Calculations on a two-dimensional crystal of TaS₂ (tantalum disulfide) with rev-vdW-DF2 yield a work function of 5.3 eV.
With r²SCAN, we obtain for the (112̄0) face of AlCNbTi in P3̄m1 (7.7 Å film) a work function of 3.4 eV.
When ZrN (Fm-3m) is measured, the work function is 3.9 eV. Calculations on the (001) surface of rock-salt ZrN in Fm-3m (11.4 Å film) with rev-vdW-DF2 yield a work function of 2.6 eV.
With GGA-PBEsol, we obtain for the (100) face of Li₂Mg in Cmcm (12.2 Å film) a work function of 3.4 eV.